formula; symmetry; case; method; remark; electron band mass [m0]
tetragonal Ba3PdO4; I4/mmm; -; DFT-PBEsol; doubtful; 0.55
orthorhombic KNa2H2F; Amm2; -; DFT (r2SCAN); -; 0.74
rhombohedral ordered In0.2Al0.8N; R3m; -; DFT-PBEsol; -; 0.28
rhombohedral CsOsF6; R-3; -; DFT-PBEsol; doubtful; 5.73
Lu2SSeH2; P-3m1; -; DFT (r2SCAN); -; 0.29
rhombohedral RbZnCdBO3Cl2; R3; -; DFT (r2SCAN); -; 0.54
rhombohedral CaTlSCl; R3m; -; rVV10; -; 1.19
CdZn3Se3Te; Pmm2; -; HISS+SOC; -; 0.14
tetragonal ordered Li3Sb0.5As0.5; P4/nmm; 2 + 2 superlattice; DFT (r2SCAN); -; 0.39
trigonal Sr3Ga3Ge2SbO14; P321; -; DFT-PBEsol; -; 0.37
tetragonal AgCuCdSiS4; I-4; -; DFT (r2SCAN); -; 0.21
orthorhombic CsRbLi4BiSb; Pmm2; -; DFT (r2SCAN); -; 0.21